Calculated properties

| crystal | space group | case | functional | remark | result |
|---|---|---|---|---|---|
| ZrN | Fm-3m | Ir migration by the vacancy mechanism, on N's site, paired with a vacancy of N | r2SCAN meta-GGA | not checked against measurements | binding energy of the solute–vacancy pair (positive values mean binding) 0.02 eV |
| Si$_2$N$_2$O | Cmc2$_1$ | Al incorporated on the Si sublattice next to B incorporated on the Si sublattice (AlSi–BSi), charge +1, spin 3/2, about C1 symmetry, nucleus: Si with 1 O at 1.60 Å and 3 N at 1.70 to 1.77 Å, 3.45 Å from the atom with the most spin | r²SCAN on HSE06 geometries | - | spin-up minus spin-down electron count in the atom's Voronoi cell -0.007 electrons |
| thermal ALD of CuAl on Al/Cu-terminated η2-CuAl(001) (axes b < c < a) from Cu(P(CH3)3)Cp, then AlCl3, then H2 | - | doses: 10 Pa for 2 s then 100 Pa for 10 s then 100 Pa for 10 s, with 5 s purges | a mean-field microkinetic model on r²SCAN+rVV10//rev-vdW-DF2 (worse than guessing on published processes) | this model missed its lab check; the precursor already loosens a ligand as it lands; the model has no sink for the precursor's carbon, so any that stays limits growth; saturation is unsure, as dense layers rebuild the surface; self-limited growth, off the film's composition, with solid C favoured | net number of Al atoms deposited per unit area per cycle at 300 °C 0.00 atoms/nm²; net number of Cu atoms deposited per unit area per cycle at 300 °C 1.1 atoms/nm²; net number of Al atoms deposited per unit area per cycle at 400 °C 0.037 atoms/nm²; net number of Cu atoms deposited per unit area per cycle at 400 °C 6.5 atoms/nm² |
| free-standing (110) film of zinc blende ZnO (F-43m) that is 10 cation layers thick | - | 4.5 × 4.5 × 4.5 Å cell setting, 2×2 lateral supercell, uptake of 6 H$_2$O per 58 Å² of each surface | r²SCAN+rVV10 | not checked against measurements; sensitive to the arrangement of H; the k-mesh can miss a band edge | average ionization potential of the two surfaces 5.22 eV; χ (mean of both faces) 3.75 eV; computed VBM–CBM gap (counting any surface states) 1.47 eV |
| ferroelectric LiTaO3 | R3c | interstitial Pt | HSE06 hybrid DFT | a lower state may be missing; spin-orbit coupling matters here, and is left out; less sure for a partly filled d or f shell; a charge may not be stable; the carriers may be the host's own; the host's gap is unsure; the guest may have taken a host atom's site; this method missed its lab check | (5+/4+) charge transition level above the VBM 0.50 eV; (5+/4+) charge transition level below the CBM 4.92 eV |
| Si-site vacancy close to the SiO$_2$/4H-SiC interface, model 3 with SiO$_2$ on both polar faces | - | distance 5.8 Å into the 4H-SiC layer from interface 1, 4H-SiC Si-face (0001) / SiO$_2$, site with 4 bonds to C | HSE06 hybrid DFT | one site in one model; the defect moves or rebonds away from this site | total spin magnetization in charge state +1 1 Bohr magnetons; d(C–C), shortest across the vacancy in the +1 charge state 1.54 Å; Hirshfeld spin population of the most spin-polarized atom, C, charge state +1 0.48 Bohr magnetons |
| bare W(110) surface | - | ordered monolayer of the carboxylic acid C8H8O2 (R-COOH → RCOO* + ½ H2, R = benzyl), Γ = 4.04 molecules nm⁻², 2/cell | r²SCAN+rVV10 on rev-vdW-DF2 geometries | this kind of calculation missed its lab check; such changes were mostly too negative | overlayer-induced change in work function ΔW -1.99 eV |
| gas-phase ligand exchange MoOCl$_4$ + CH$_3$C(O)OH → MoO(CH$_3$C(O)O)Cl$_3$ + HCl | - | - | ωB97X-D3(BJ) | - | entropy of reaction at 298 K and 1 bar -24.6 J/(mol K); zero-point energy correction to the reaction enthalpy -12.2 kJ/mol |
| bilayer of GaSe-type GaInTe2 (Te-Ga-In-Te from the bottom) in AbbA BaaB stacking | - | sites labeled bottom to top, uppercase for anions and lowercase for cations | HSE06-D3(BJ) on r²SCAN+rVV10 geometries | not checked against measurements | electrostatic potential step Δφ across the slab (vacuum above minus below) -226.1 mV |
| amorphous In-Ga-Zn-O (In:Ga:Zn = 2:1:2) | - | O atom (neighbours Ga at 1.86 Å (which has 4 O), Zn at 2.00 Å (4 O), In at 2.19 Å (5 O), In at 2.57 Å (4 O); 2.23 Å from the defect) at an O vacancy (charge 0; the missing O was bonded to 2 In and 1 Ga; nearest metals In at 1.5 Å, In at 2.0 Å, Ga at 2.1 Å, Ga at 3.2 Å and Zn at 3.4 Å) | r²SCAN with a full core hole | such values missed their lab check; a learned potential made the glass | O K-edge absorption onset shift relative to the same atom without the defect 0.12 eV; centre-of-gravity shift of the O K-edge absorption spectrum with respect to the same atom in the defect-free cell -0.21 eV |
| amorphous SiO$_2$ with 4.1 OH/nm² | - | band of the bend of CH bonded to two C and Hf (mixed with the C-C stretch of CH bonded to two C and Hf; the 3rd highest in wavenumber of 6 such; 2 modes per cell) at the reacting site after the step O-H* + (O)2Hf(C5H5)(NMe2)* → (O)3Hf(C5H5)* + HNMe2 (earlier: HfCp(NMe2)3 binds at O-H and loses NMe2 as HNMe2, then the grafted group loses NMe2 as HNMe2 to another O-H), 1.5 nm² surface cell | DFT (PBEsol) | such values missed their lab check in r2SCAN+rVV10; one small patch, and a learned potential made the glass; the product may have lower forms | intensity-weighted band centre (harmonic) 1048 cm⁻¹ |
| In-doped polar orthorhombic HfO$_2$ (Pca2₁) with In on 6.25% of cation sites and charge-compensating vacancies on 1.56% of O sites | - | (111)-oriented film at 0% biaxial strain, single Hf$_{30}$In$_2$O$_{63}$ special quasirandom structure, lowest unconstrained polarization-switching path found for 32 formula units | HSE06 on r²SCAN+rVV10 geometries | - | computed VBM–CBM gap (at the transition state) 5.22 eV |
| amorphous In-Ga-Zn-O (In:Ga:Zn = 3:2:1) | - | O atom (bonded to 2 Ga and 1 Zn; 3.34 Å from the defect) at interstitial H (charge -1; as a hydroxyl; nearest metals In at 2.4 Å, Zn at 2.4 Å, In at 2.5 Å, Ga at 2.6 Å and In at 3.1 Å) | HSE06 on r²SCAN geometries | such values missed their lab check; a learned potential made the glass; metals trap two of the electrons, and in HSE06 such forms are almost never as stable as charge +1 | nuclear quadrupole coupling constant C_Q of ¹⁷O 5.19 MHz |
| Ti$_2$CN | I4$_1$/amd | V_C–F complex, F neighboring 6 Ti, after a single N hop from its own site to one normally held by C, counting the energy to form the vacancy, F$_2$ gas as F source, removed C sent to its elemental reservoir | RPBE on rescaled r²SCAN geometries | not checked against measurements | solution energy without ZPE correction -2.44 eV; solution energy including r2SCAN zero-point energy -2.43 eV |
| Ge adatom on free-standing monolayer 2H-MoTe$_2$ | - | - | r²SCAN+rVV10 | such values missed their lab check | (2+/+) charge transition level above the VBM 0.05 eV; (2+/+) charge transition level below the CBM 1.12 eV; absolute (+2/+1) transition level (vacuum level = 0) -5.03 eV; (+/0) charge transition level above the VBM 0.42 eV; (+/0) charge transition level below the CBM 0.75 eV; absolute (+1/0) transition level (vacuum level = 0) -4.66 eV |
| glassy Y$_2$Si$_2$O$_7$ | - | one H2O molecule, most stable site in a single supercell, center 2.37 Å from the nearest unperturbed host atom, shortest guest–host distance d(H–O) = 1.75 Å | rev-vdW-DF2 on r²SCAN+rVV10 geometries | not checked against measurements; a learned potential made the glass; for the intact gas, which may also react with the glass | insertion energy (from the gas phase, negative when bound) -0.92 eV |
| hexagonal La$_2$O$_3$ | - | Hf incorporated on the La sublattice next to N incorporated on the O sublattice (HfLa–NO), charge 0, at a 4-fold site of O, C3v symmetry, local vibrational mode: the 2nd highest of 3, mainly a stretch of Hf-N | HSE06 at r²SCAN's lattice | its lab check passed, but had no case like this | harmonic vibrational frequency 599 cm⁻¹ |
| ordered Hf$_{0.5}$Zr$_{0.5}$O$_2$ | Pc | Al incorporated on the Zr sublattice next to an O-site vacancy (AlZr–VO), polar orthorhombic phase, Hf and Zr in alternate (001) planes, charge 0, spin 1/2, on the O site with 2 Hf and 2 Zr at a mean 2.19 Å, about C1 symmetry, nucleus: O with 2 Hf at 2.04 to 2.17 Å and 1 Zr at 2.11 Å, 3.5 Å from the atom with the most spin | HSE06 hybrid DFT | - | p contribution to the site's PAW-sphere spin magnetisation 0.009 electrons |
| H$_3$PO$_4$-induced splitting of Si(OH)F$_2$-OSiH$_3$ (SiO$_2$ model cluster) at its Si–O bond under aqueous conditions | - | 2 extra explicit H2O, [etchant] = 1 M, associative pathway | ωB97M-V/SMD//B3LYP-D4 | this method missed its lab check | Gibbs free energy of the reactant complex relative to the separated reactants at 25 °C 6.6 kJ/mol; Gibbs energy of activation Δ‡G for TS1 measured from the isolated reactants (formation of the Si-O bond, 25 °C) 20.9 kJ/mol; ΔG(INT1, adduct) at 25 °C relative to separated reactants 15.4 kJ/mol; ΔG(IM2) relative to isolated reactants (adduct, T = 25 °C) 46.7 kJ/mol; ΔG of the product complex vs. separated reactants (25 °C) 32.6 kJ/mol |
| isolated Nb adatom at the B-type step (triangular microfacet) on Al(111) | - | - | r²SCAN+rVV10 | this method missed its lab check on barriers; the adatom is metastable, as it's lower once it enters or rearranges the surface; it may sink or react before it hops | E$_d$ on the upper terrace (hop mechanism) 0.125 eV |
| α-Al$_2$O$_3$ | - | C incorporated on the Al sublattice next to F incorporated on the O sublattice (CAl–FO), charge +3, C1 symmetry, atom: the defect's F, with 3 Al as neighbours | r2SCAN meta-GGA | - | largest principal self-force constant with all other atoms frozen 15.1 eV/Å²; self-force constant along the middle principal axis with the rest of the lattice frozen 8.98 eV/Å²; lowest eigenvalue of the single-atom Hessian (all other atoms frozen) 6.74 eV/Å² |
| N_O defect in a-Ga-Zn-O (Ga/Zn = 2/1) | - | O site originally coordinated by two Ga (1.82, 1.95 Å) and one Zn (1.98 Å), Fermi level at the CBM, referenced to ½N$_2$ and ½O$_2$ | DD-PBE0 | a learned potential made the glass; not checked against measurements, and a related check on crystals missed; one site in one model | defect formation energy, q = +1 5.93 eV; defect formation energy, q = -1 3.01 eV |
| bare Ta(110) surface | - | ordered monolayer of the phosphonic acid C6H6F9O3P (R-PO(OH)2 → RPO3H* + ½ H2, R = 1H,1H,2H,2H-perfluorohexyl), Γ = 2.61 molecules nm⁻², 1/cell | r²SCAN+rVV10 on rev-vdW-DF2 geometries | this kind of calculation missed its lab check; such changes were mostly too negative | overlayer-induced change in work function ΔW -1.06 eV |
| a-In-Ga-O (cation ratio In:Ga = 1:1) | - | In atom (bonded to 5 O; to 4 O without the defect; 3.93 Å from the defect) at interstitial H (charge -1; as H on metal; nearest metals In at 1.8 Å, In at 2.0 Å, Ga at 3.1 Å, Ga at 3.5 Å and Ga at 3.7 Å) | HSE06 on r²SCAN geometries | such values missed their lab check, which had only other elements; a learned potential made the glass; usually not the lowest form at this charge | ¹¹⁵In C_Q -242 MHz |
| amorphous In-Ga-Zn-O (In:Ga:Zn = 1:1:4) | - | O atom (bonded to 1 In, 1 Ga and 1 Zn; 3.84 Å from the defect) at interstitial H (charge -1; as H on metal; nearest metals Zn at 1.6 Å, Zn at 1.8 Å, Zn at 2.7 Å, Zn at 3.0 Å and Ga at 3.1 Å) | r2SCAN meta-GGA | not checked against measurements; a learned potential made the glass; usually not the lowest form at this charge; without the cell's charged background, about 0.2 eV higher per unit of positive charge; with the core hole its sign may differ | O 1s binding energy shift in the initial-state approximation, relative to the O mean in the pristine film -0.50 eV; initial-state chemical shift of the O 1s XPS binding energy from the same atom's defect-free value 0.10 eV |
| reaction Rh(EtCp)(chd)* → Rh(cyclo[C(CHCH3)CHCHCHCH])(chd)* + H* on Rh(100) | - | chd: 1,3-cyclohexadiene | harmonic transition-state theory on rev-vdW-DF2 | this method missed its lab check on barriers | decadic logarithm of the forward rate coefficient in s⁻¹ at 200 °C 10.9; decadic logarithm of the forward rate coefficient in s⁻¹ at 300 °C 11.3; decadic logarithm of the forward rate coefficient in s⁻¹ at 400 °C 11.5; log10 of the reactive sticking probability at 300 °C 0.0 |
| ZnSe | F$\bar{4}$3m | interstitial Cu at the core of the 30° Shockley partial dislocation with Se core atoms, Burgers vector 1/6⟨112⟩, line direction ⟨110⟩, glide plane (111), lowest-energy core found, one defect per 16.0 Å of line | HSE06 on r²SCAN geometries | not checked against measurements | equilibrium charge state q at the dislocation core for E$_F$ = E$_{VBM}$ + E$_g$/2 1 e; equilibrium charge state q in the bulk for E$_F$ = E$_{VBM}$ + E$_g$/2 1 e |
| clean Si(001)-2×1, strained by +1.5% in its plane | - | neutral P atom on Si's site, cell area 2.44 nm² | r²SCAN+rVV10 | the reference's carrier lies at the surface, so it depends on that one's depth | Hirshfeld charge of the P atom (in the sixth atomic layer) 0.01 e; Hirshfeld charge of the P atom (in the ninth atomic layer) 0.01 e |
| SiH4 adsorbed on Ni-terminated δ-Ni2Si(100) (axes b < a < c) precovered with 2.9 PF3 per nm² | - | 1.05 nm² cell | r²SCAN+rVV10//rev-vdW-DF2 | the same calculation in rev-vdW-DF2 missed its lab check on clean surfaces | energy of adsorption (negative = exothermic) -1.93 eV; ΔΔE_ads vs. clean surface (positive = weaker binding) 0.08 eV |
| hydroxylated monoclinic HfO2(-111), with 2.3 terminal OH and 2.3 bridging OH per nm² | - | band of the antisymmetric Si-Cl stretch of Cl bonded to Hf and Si (mixed with the antisymmetric Hf-O stretch of O bonded to three Hf and Si; one mode per cell) at the reacting site after the step O-H* + Si2Cl6 → O-Si(SiCl3)Cl2* + HCl (SiCl3 = trichlorosilyl), 1.3 nm² cell | rev-vdW-DF2 | not checked against measurements; the product may have lower forms | IR band intensity per simulation cell (electric field along the surface normal) 1.3 km/mol |
| otherwise adsorbate-free AlN(10$\bar{1}$0) surface | - | reaction NH2* + H* → NH* + H2(g) (elimination from an adsorbed fragment; the group's H leaves with the other site's H) at two bonded surface atoms (Al-NH2 and N-H), 1.23 nm² supercell | r²SCAN+rVV10 | a structure isn't fully relaxed; the surface rearranged as it relaxed | d(H–H) at the TS (bond formed) 0.82 Å; TS bond length of the shorter of the two N–H bonds that are cleaved 1.87 Å; TS bond length of the longer of the two N–H bonds that are cleaved 1.87 Å; lower-bound estimate of the transition structure's imaginary frequency 638 cm⁻¹ |
| Ca-Hf co-doped wurtzite Al$_{0.75}$Sc$_{0.25}$N with 8.33% Ca and 8.33% Hf on the cation sites | - | zero pressure, single Al$_{28}$Sc$_{12}$Hf$_4$Ca$_4$N$_{48}$ SQS realization, uniform (no nucleation or domain walls) switching through the layered hexagonal structure | r2SCAN meta-GGA | not checked against measurements | polarization reversal barrier 89.7 meV per formula unit; reaction energy of polarization switching, E$_{final}$ − E$_{initial}$, without dopant rearrangement 10.0 meV per formula unit; P$_s$ along c (ΔP/2) 102.9 μC/cm2 |